r²SCAN gives V5CoGa4 in P4/m, no. 83 a compression modulus of 134 GPa.
r²SCAN gives CrB-type ScSi in Cmcm, no. 63 a compression modulus of 107 GPa.
r²SCAN gives TiMo3C4 in R-3m a compression modulus of 337 GPa.
GGA-PBEsol predicts that NbNiAs in Pnma, no. 62 has a compression modulus of 211 GPa.
LAK gives ZnP4 in P21/c, no. 14 a compression modulus of 57 GPa.
r²SCAN predicts that Mn2Pd3S6 in R-3m, no. 166 has a compression modulus of 46 GPa.
r²SCAN+U gives Be2VO4 in Cmce, no. 64 a compression modulus of 236 GPa.
GGA-PBEsol gives Mg3NiO4 in I4/mmm a compression modulus of 172 GPa.
r²SCAN+U predicts that CuB2O4 in P42/mnm, no. 136 has a compression modulus of 213 GPa.
r²SCAN predicts that alpha-LiAlH4 has a compression modulus of 15 GPa.
r²SCAN predicts that Ba3V2O7 in I4/mmm, no. 139 has a compression modulus of 127 GPa.
r²SCAN gives Mn2Ti7Nb2N9 in I4/mmm, no. 139 a compression modulus of 255 GPa.
r²SCAN gives ErCoGe in P63mc a compression modulus of 95 GPa.
r²SCAN+rVV10 gives La2Th3 in I4/mmm, no. 139 a compression modulus of 39 GPa.
r²SCAN+U gives Ca2MnWO6 in P21/c a compression modulus of 145 GPa.
r²SCAN+U+rVV10 gives Cu3Fe3Sc5CrO15 in P31m a compression modulus of 168 GPa.